Within PBE+D3(BJ), a 2D sheet of monoclinic niobium tungsten sulfide (NbW2S6) in No. 8 (1 layer) is found to have a work function φ of 5.8 eV. A (11-20)-oriented surface of rhombohedral ZnSiN2 in No. 166 (5.6 Å film) was studied in DFT (PBE), where its CBM depth below vacuum equals 4.2 eV. A (11-20)-oriented surface of rhombohedral ordered Mg0.5Hg0.5Se0.5Te0.5 in No. 160 (6.7 Å film) was studied in DFT (PBEsol), where its average nearest-neighbor distance equals 2.650 Å, its geometric slab thickness excluding atomic radii equals 5.157 Å and its shortest interatomic distance d_min equals 2.524 Å. A (100)-oriented surface of orthorhombic iron nickel boride (FeNiB2) in No. 31 (4.6 Å film) was studied in DFT (PBE) (remark: doubtful), where its density of states N(E) averaged over approximately EF ± 0.2 eV equals 0.516 states/eV per atom. A neutral vacant iron site (Vac_Fe) in barium monoferrite (BaFe2S4) (28-atom cell, from the pure elements) was studied in DFT (PBE), where its energy of formation equals 3.0 eV. Sulfur replacing nitrogen (S_N) in tetragonal Zr2CN in No. 123 (1 in 8) was studied in MACE-MPA-0 (machine-learned potential), where its substitution energy E_sub equals 1.3 eV. A neutral Ti vacancy in TiTaAlC in P63mc (32-atom cell) was studied in r2SCAN+D3(BJ)-ATM, where its density of states N(E) averaged over approximately EF ± 0.4 eV equals 0.334 states/eV per atom. Within PBE0, monoclinic K6BiSbS8 in No. 8 is found to have a calculated band gap of 3.0 eV. A (001)-oriented surface of rock-salt PbSe in No. 225 (15.4 Å film) was studied in hybrid DFT (HSE06), where its ionization energy equals 4.7 eV. Within r2SCAN+D3(BJ)-ATM, a neutral native lanthanum interstitial (La_i) in orthorhombic ordered LaCl1.5I1.5 in No. 38 (24-atom cell, from the pure elements) (remark: doubtful: it includes the strain energy of another functional's geometry) is found to have an energy of formation of 1.3 eV. Within DFT (r2SCAN), a (100)-oriented surface of tetragonal Lu2Si3N4O3 in No. 113 (11.4 Å film) is found to have an ionization energy of 4.8 eV. When NaTaO3 (perovskite type, Pnma) is measured, the density is 7.119 g/cm³ (X-ray cell volume). rhombohedral sodium tantalum oxide (NaTaO3) in No. 161 was studied in DFT (PBEsol), where its crystallographic density Dx equals 7.039 g/cm^3, its average nearest-neighbor distance equals 2.051 Å, its a equals 5.499 Å, its lattice constant c equals 13.62 Å and its mean nearest-neighbour (NN) distance of tantalum for a coordination number of 6 equals 1.982 Å. Within TPSS, selenium replacing sulfur (Se_S) in cubic NiPS in No. 198 (1 in 8) is found to have a density of states N(E) averaged over approximately EF ± 0.4 eV of 0.516 states/eV per atom. A (0001)-oriented surface of rhombohedral ordered W0.25Mo0.75 in No. 166 (5.5 Å film) was studied in DFT (PBEsol) (remark: doubtful: it includes the strain energy of another functional's geometry), where its E_surf equals 3.5 J/m^2. Within DFT (PBEsol), Zn substituting for Fe in FeCo2Ni in P4/mmm (25% Zn) is found to have an a of 3.467 Å, a lattice constant c of 3.544 Å, a ⟨dNN⟩ (dopant site, 12-fold coordination) of 2.488 Å and a lattice volume change on a per-atom basis of 0.693 %. tetragonal ordered CdTe0.5Se0.5 in No. 115 was studied in MACE-MPA-0 (machine-learned potential), where its frequency of the highest optical mode at Γ in the computed cell equals 152.6 cm-1 and its mixing enthalpy with respect to F-43m CdTe and F-43m CdSe equals 16.59 meV per atom. A neutral vacant tantalum site (Vac_Ta) in rhombohedral ordered LiTa0.5Nb0.5O3 in No. 146 (40-atom cell) was studied in DFT (PBEsol), where its total spin magnetic moment of the cell equals 5 μ_B and its maximum local spin moment equals 0.827 μ_B. A (110)-oriented surface of rock-salt AlN (15.7 Å film) was studied in DFT (PBEsol), where its E_surf equals 3.4 J/m^2. Within SCAN, orthorhombic Si6C5Sn in No. 25 is found to have a density of states N(E) averaged over approximately EF ± 0.4 eV of 0.100 states/eV per atom. Within HSEsol, a (100)-oriented surface of tetragonal Si3GeSn2 in No. 119 (8.3 Å film, hydrogen-capped) is found to have a calculated direct band gap of 1.489 eV. Silicon replacing aluminum (Si_Al) (site 3 of 4) in orthorhombic Ti-Mo-Al compound TiMoAl4 in No. 38 (1 in 24) was studied in DFT (r2SCAN), where its substitution energy E_sub equals 0.2 eV. A (100)-oriented surface of tetragonal BaBiO2Br in No. 107 (8.1 Å film) was studied in DFT (PBE) (remark: doubtful: it includes the strain energy of another functional's geometry), where its E_surf equals 0.5 J/m^2. trigonal ordered Si0.5Sn0.5 in No. 156 was studied in r2SCAN+D3(BJ), where its density of states N(E) averaged over approximately EF ± 0.4 eV equals 0.093 states/eV per atom. Within PBEsol+D3, a (010)-oriented surface of orthorhombic ordered Al0.5Ga0.5P0.5As0.5 in No. 26 (6.8 Å film) is found to have an ionization energy of 5.2 eV.